First-principles data

An ordered monolayer of the phosphonic acid C8H19O3P (R-PO(OH)2 → RPO3H* + ½ H2, R = octyl) on bare Co(0001) surface (3.17 molecules per nm², 1 per cell) was studied in rev-vdW-DF2 (remark: this kind of calculation missed its lab check; such tilts were far too large), where its polar angle of the tail axis measured from the substrate normal equals 58 °.
Within rev-vdW-DF2, an ordered monolayer of the phosphonic acid C18H39O3P (R-PO(OH)2 → RPO3H* + H*, R = octadecyl, H* on a surface anion) on clean (111) facet of Cu<sub>2</sub>O (3.23 molecules per nm², 1 per cell) (remark: this kind of calculation missed its lab check; such tilts were far too large; a non-stoichiometric surface may be more stable; includes a rearrangement of the surface) is found to have a polar angle of the tail axis measured from the substrate normal of 52 °.
An ordered monolayer of the alkyne C12H5F17 (R-C≡CH → RCC* + ½ H2, R = 1H,1H,2H,2H-perfluorodecyl) on bare W(110) surface (3.54 molecules per nm², 1 per cell) was studied in rev-vdW-DF2 (remark: this kind of calculation missed its lab check; such tilts were far too large), where its polar angle of the tail axis measured from the substrate normal equals 29 °.
An ordered monolayer of the carboxylic acid C9H18O2 (R-COOH → RCOO* + ½ H2, R = octyl) on bare Cu(111) surface (3.64 molecules per nm², 1 per cell) was studied in rev-vdW-DF2 (remark: this kind of calculation missed its lab check; such tilts were far too large), where its polar angle of the tail axis measured from the substrate normal equals 50 °.
An ordered monolayer of the thiol C12H26S (R-SH → RS* + H*, R = dodecyl, H* on a surface anion) on bare rutile TiO2(110) (2.61 molecules per nm², 1 per cell) was studied in rev-vdW-DF2 (remark: this kind of calculation missed its lab check; sensitive to the slab's thickness; such tilts were far too large), where its polar angle of the tail axis measured from the substrate normal equals 63 °.